Simulation summary

crystal & space group & theory & maximum local magnetic moment [Bohr magnetons] & magnetisation μ0M [T] & magnetic energy difference ΔE = E_other − EFM (lowest-energy other order) [meV per magnetic atom] \\
\hline
monoclinic Na2MnO3 & C2/m & r2SCAN+rVV10 & 2.53 & 0.00 & -24 \\